DFT results

Si7C (Pmm2, orthorhombic) (-2.4% uniaxial strain parallel to [100]) was studied in GGA-PBEsol, where its V/N equals 16.9 Å³ per atom. MgSrS2O8 (R-3, rhombohedral) was studied in GGA-PBEsol, where its V/N equals 11.7 Å³ per atom. In5N3P2 (R3m, rhombohedral) was studied in r²SCAN, where its V/N equals 19.3 Å³ per atom. rock-salt HfC (Fm-3m, cubic) was studied in DFT-LDA, where its DOS within ~0.4 eV of EF equals 0.146 states/eV per atom.